Simulation summary

Formula	Symmetry	System	Theory	Remark	Result
Ta3RuSe8	Cm	As substituting for Se (site 2 of 4), 1 in 16	rVV10	doubtful: it relaxed to a cell whose proportions differ from the given one's by over 8%	DOS near E$_F$ (about ±0.4 eV) 0.472 states/eV per atom
Fe$_3$GaSi$_2$	#191	Co replacing Fe (CoFe), dopant: Co, 5.56%	DFT (r2SCAN)	-	DOS near E$_F$ (about ±0.4 eV) 0.472 states/eV per atom; spin polarisation near the Fermi level -34.29 %; total spin moment per cell 27.1 Bohr magnetons; largest atomic spin magnetic moment 1.832 Bohr magnetons
Cu$_4$S$_2$SeTe	#1	-	hybrid DFT (HSE06)	-	DOS near E$_F$ (about ±0.4 eV) 0.093 states/eV per atom
As$_2$Ga$_6$N$_3$Sb	#8	Ge replacing Ga (GeGa) (site 4 of 6), 1 in every 18 substituted	DFT-PBEsol	-	DOS near E$_F$ (about ±0.4 eV) 0.058 states/eV per atom
GaPt$_4$Sr$_2$Zn$_3$	#115	neutral Pt-on-Zn antisite (PtZn) (5-fold site), cell size N$_{atoms}$ = 30	DFT (r2SCAN)	-	DOS near E$_F$ (about ±0.4 eV) 0.325 states/eV per atom
Ca2Sc2Sb2P	I4/mmm	neutral P-on-Sb antisite, 35-atom cell	r2SCAN+D3(BJ)	-	DOS near E$_F$ (about ±0.4 eV) 0.562 states/eV per atom
Ag$_2$F$_8$Rh	#12	-	DFT (r2SCAN)	doubtful: it relaxed to a cell whose proportions differ from the given one's by over 8%	DOS near E$_F$ (about ±0.4 eV) 0.384 states/eV per atom; spin polarisation near the Fermi level -69.99 %; largest atomic spin magnetic moment 0.839 Bohr magnetons
V5RuSi2	P-4m2	Ge substituting for Si, 1 in 8	DFT-PBEsol	-	DOS near E$_F$ (about ±0.4 eV) 0.603 states/eV per atom
TiMoSe4	-	As substituting for Se (next to 1 Mo and 2 Ti) in a sheet, 12.5% As	DFT-PBEsol	-	DOS near E$_F$ (about ±0.4 eV) 0.700 states/eV per atom
Mg12B23C	C2	middle pair	DFT (r2SCAN)	-	DOS near E$_F$ (about ±0.4 eV) 0.200 states/eV per atom
Ba2Au	Fd-3m	-	hybrid DFT (HSE06)	-	DOS near E$_F$ (about ±0.4 eV) 0.703 states/eV per atom
ordered AlP$_{0.5}$As$_{0.5}$	#166	neutral As-on-Al antisite (AsAl) (next to 6 As), cell size N$_{atoms}$ = 32	hybrid DFT (HSE06)	-	DOS near E$_F$ (about ±0.4 eV) 0.224 states/eV per atom
LaMgPt	#157	neutral missing Mg atom (VMg), cell size N$_{atoms}$ = 27	DFT (r2SCAN)	-	DOS near E$_F$ (about ±0.4 eV) 0.696 states/eV per atom
SSnTe	#109	-	AM05	-	DOS near E$_F$ (about ±0.4 eV) 0.390 states/eV per atom
Sc8C3Se4O	R-3m	-	DFT (LDA)	-	DOS near E$_F$ (about ±0.4 eV) 0.294 states/eV per atom
S$_2$Se$_4$Sn$_2$Ta	#156	neutral missing Se atom (VSe) (site 3 of 4), cell size N$_{atoms}$ = 36	rVV10	-	DOS near E$_F$ (about ±0.4 eV) 0.342 states/eV per atom
C$_9$Mo$_8$Sr	#9	middle impurity pair	HSE12	-	DOS near E$_F$ (about ±0.4 eV) 0.309 states/eV per atom
F$_4$LiNa$_2$	#227	In replacing Na (InNa), dopant: In, 12.5%	AM05	-	DOS near E$_F$ (about ±0.4 eV) 1.321 states/eV per atom
titanium monotelluride (TiTe)	#62	P replacing Te (PTe), 1 in every 16 substituted	HSEsol	-	DOS near E$_F$ (about ±0.4 eV) 0.464 states/eV per atom
AuNiSb	#216	-	hybrid DFT (HSE06)	-	DOS near E$_F$ (about ±0.4 eV) 0.416 states/eV per atom
RhScSi$_3$	#65	Pt replacing Rh (PtRh), dopant: Pt, 25%	HSE12s	-	DOS near E$_F$ (about ±0.4 eV) 0.289 states/eV per atom
AsIn$_4$N$_2$P	#160	-	mBEEF	-	DOS near E$_F$ (about ±0.4 eV) 0.086 states/eV per atom
ZrPtGa	P-62c	Sc substituting for Zr, 1 in 12	r2SCAN+SOC	-	DOS near E$_F$ (about ±0.4 eV) 0.357 states/eV per atom
Ag$_3$Ca$_3$Ga	#2	Al replacing Ga (AlGa), 1 in every 4 substituted	DFT (LDA)	-	DOS near E$_F$ (about ±0.4 eV) 0.584 states/eV per atom
Mo$_3$NbS$_4$Se$_4$	#8	-	DFT (r2SCAN)	-	DOS near E$_F$ (about ±0.4 eV) 0.295 states/eV per atom
Si$_2$TaZr$_3$	#42	neutral missing Si atom (VSi), cell size N$_{atoms}$ = 36	DFT (r2SCAN)	-	DOS near E$_F$ (about ±0.4 eV) 0.500 states/eV per atom
Cu$_4$PdY$_5$	#123	neutral Pd-on-Cu antisite (PdCu) (site 2 of 2), cell size N$_{atoms}$ = 40	hybrid DFT (HSE06)	-	DOS near E$_F$ (about ±0.4 eV) 0.538 states/eV per atom
MoSe$_{10}$Ta$_4$	#8	Nb replacing Ta (NbTa) (site 3 of 4), 1 in every 12 substituted	rev-vdW-DF2	-	DOS near E$_F$ (about ±0.4 eV) 0.554 states/eV per atom
Ca$_2$IrPt$_3$Si$_4$	#115	neutral missing Ca atom (VCa), cell size N$_{atoms}$ = 30	HISS	-	DOS near E$_F$ (about ±0.4 eV) 0.271 states/eV per atom
La$_4$Si$_3$	#220	Ca replacing La (CaLa), dopant: Ca, 6.25%	MS0	doubtful	DOS near E$_F$ (about ±0.4 eV) 0.533 states/eV per atom
La2Pt3Zn2	P21/m	-	DFT-PBEsol	-	DOS near E$_F$ (about ±0.4 eV) 0.516 states/eV per atom
Ba4ScNb3O12	Im-3m	-	SCAN+rVV10	-	DOS near E$_F$ (about ±0.4 eV) 0.252 states/eV per atom